We ran ωB97M-V/SMD//B3LYP-D4 with 12 explicit outer waters on [Ni(C6H5N3)(H2O)5]²⁺ dissolved in water (octahedral, triplet, ligand bound by 1 ring N, protonated at ring N; ligand, in any protonation state: benzotriazole) and found that its net IAO charge on the outer-sphere waters is 0.48 e. When the water-solvated [Hg(SO4)(H2O)5] complex (octahedral, singlet, ligand bound by 1 sulfuryl O; ligand, in any protonation state: sulfate) is calculated with ωB97M-V/SMD//B3LYP-D4 with 12 explicit outer waters, the net IAO charge on the outer-sphere waters is 0.09 e. We ran ωB97M-V/SMD//B3LYP-D4 with 12 explicit outer waters on [MoO3F(OH)(H2O)]2- (solvent: water) (oct., spin mult. 1) and found that its net IAO charge on the outer-sphere waters is -0.59 e. We ran ωB97M-V/SMD//B3LYP-D4 with 12 explicit outer waters on the water-solvated [RuF(OH)2(H2O)3] complex (octahedral, S = 1/2) and found that its net IAO charge on the outer-sphere waters is 0.07 e. When aqueous [Bi(OH)3] (trigonal pyramidal, singlet) is calculated with ωB97M-V/SMD//B3LYP-D4 with 12 explicit outer waters, the net IAO charge on the outer-sphere waters is -0.22 e. When the [Cu(C2O4)2]³⁻ trianion in the aqueous phase (T-shaped, singlet, ligand bound by 3 carboxyl O; ligand, in any protonation state: oxalate) is calculated with ωB97M-V/SMD//B3LYP-D4 with 12 explicit outer waters, the net IAO charge on the outer-sphere waters is -0.66 e. When [Ni(CH5N)(H2O)5]²⁺ dissolved in water (octahedral, triplet, ligand bound by 1 amine N; ligand, in any protonation state: methylamine) is calculated with ωB97M-V/SMD//B3LYP-D4 with 12 explicit outer waters, the net IAO charge on the outer-sphere waters is 0.43 e. When [Ga(H2NSO3)(H2O)5]²⁺ dissolved in water (octahedral, singlet, ligand bound by 1 sulfuryl O; ligand, in any protonation state: sulfamate) is calculated with ωB97M-V/SMD//B3LYP-D4 with 12 explicit outer waters, the net IAO charge on the outer-sphere waters is 0.76 e. When [MnF(H2O)5]⁺ dissolved in water (octahedral, S = 5/2) is calculated with ωB97M-V/SMD//B3LYP-D4 with 12 explicit outer waters, the net IAO charge on the outer-sphere waters is 0.30 e. When [Co(C4H4NO2)(H2O)5]⁺ dissolved in water (octahedral, quartet, ligand bound by 1 amide N; ligand, in any protonation state: succinimidate) is calculated with ωB97M-V/SMD//B3LYP-D4 with 12 explicit outer waters, the net IAO charge on the outer-sphere waters is 0.32 e. We ran ωB97M-V/SMD//B3LYP-D4 with 12 explicit outer waters on [Fe(NO3)(H2O)5]²⁺ dissolved in water (pentagonal bipyramidal, sextet, ligand bound by 2 O; ligand, in any protonation state: nitrate) and found that its net IAO charge on the outer-sphere waters is 0.87 e. When aqueous [In(C2H4NO2)(H2O)4]²⁺ (octahedral, singlet, ligand bound by 1 amine N and 1 carboxyl O; ligand, in any protonation state: glycinate) is calculated with ωB97M-V/SMD//B3LYP-D4 with 12 explicit outer waters, the net IAO charge on the outer-sphere waters is 0.68 e.